Computed values

Cu₅S₇Sn₂ in C2, no. 5 by PBE -> density 4.60 g/cm³, energy above competing phases -30 meV/atom, cohesive energy 3.59 eV/atom, states at Fermi level 0.38 per eV per atom